First-principles data

Q: What does DFT (PBEsol) give for Ca_Sr in intermetallic Sr2Au3Al6 in P31m (site fraction 1/6)?
A: The substitutional energy is -0.07 eV.

Q: What does DFT (PBEsol) give for Cs substituting for Ba in BaTeS3 in Pnma (1 in 8)?
A: The substitutional energy is 3.19 eV.